Computed values

| compound | space group | system | method | result |
|---|---|---|---|---|
| Be2Zn2STe3 | Pmm2 | pressure: 1.5 GPa | B1WC | onset of strong absorption (10 per μm) 3.686 eV; reflectance at 589 nm 21.86 %; refractive index at 589 nm 2.756; extinction coefficient at 589 nm 0.000; refractive index at 193 nm 2.228; extinction coefficient at 193 nm 2.783 |
| Tl4CdHgSi2S8 | P-42m | - | GGA-PBEsol | onset of strong absorption (10 per μm) 2.108 eV; reflectance at 589 nm 32.92 %; refractive index at 589 nm 3.627; refractive index at 193 nm 1.689; extinction coefficient at 193 nm 2.089 |
| Cu2SiSe3 | Cc | +3% biaxial strain in the (100) plane | HSE06 | onset of strong absorption (10 per μm) 1.737 eV; reflectance at 589 nm 30.95 %; refractive index at 589 nm 3.234; extinction coefficient at 589 nm 0.898; refractive index at 193 nm 2.413; extinction coefficient at 193 nm 1.394 |
| CsCaSbCl6 | P312 | +1% biaxial strain in the (0001) plane, other dimensions held | MGGAC | onset of strong absorption (10 per μm) 4.187 eV; reflectance at 589 nm 7.555 %; refractive index at 589 nm 1.758; extinction coefficient at 589 nm 0.000; refractive index at 193 nm 2.009; extinction coefficient at 193 nm 0.583 |